First-principles data

The point defect V_O in monoclinic HfO2 [P2_1/c] (charge 0, on the O site with 4 Hf at 2.14 to 2.25 Å, atom: Hf with 6 O at 2.04 to 2.23 Å, 2.1 Å from the defect) was studied in HSE06 ΔSCF on r2SCAN geometries (remark: such values missed their lab check, which had only other elements; the frozen core may make Hf's shifts 10 to 20% too large), where its Hf 4f binding energy shift with respect to the pristine bulk equals -0.72 eV. Within HSE06 ΔSCF, a Hf atom (bonded to 5 O at 1.94 to 2.19 Å and 1 F at 2.33 Å; bonded to the added F; 1.4 Å into the amorphous HfO2 from the interface) at an O vacancy with added F (charge +1; 0.1 Å into the amorphous HfO2 from the interface) in a stack of bilayer of a-HfO2 on top of a-SiO2 (remark: atoms' shifts narrowly missed their lab check; one small model of the interface; the frozen core made Hf's shifts 21% too large in test molecules) is found to have a Hf 4f core-electron binding energy shift (ΔCEBE), zeroed at the interior average of the amorphous HfO2 film without the defect of 0.34 eV.